PBEsol on rescaled r2SCAN geometries run on RhAl in Pm-3m, no. 221, substrate-free layer, 1.8 nm thick, parallel to the (111) plane, 21 atomic layers thick, Al-terminated top and bottom, current in the [1-21] direction at 300 K (remark: not checked against measurements) finished: ballistic conductance per unit width = 10.6 G₀/nm, ballistic Landauer conductance per cross-sectional area G/A = 0.455 ×10¹⁵ S/m², ballistic G/A as a fraction of the bulk value = 1.04, relative conductivity σ/σ_bulk (constant-τ approximation, same τ for both) = 0.788
r2SCAN+rVV10 run on wurtzite AlN co-doped with Ca (16.7% of cation sites) and Hf (16.7% of cation sites), no applied stress, one SQS realization with cell contents Al32Ca8Hf8N48, uniformly poled (one domain) (remark: not checked against measurements) finished: piezoelectric stress coefficient e33 = 1.74 C m⁻², piezoelectric stress coefficient e31 = -0.73 C m⁻², piezoelectric stress coefficient e15 = -0.32 C m⁻², effective e31 of a clamped film = -1.63 C m⁻²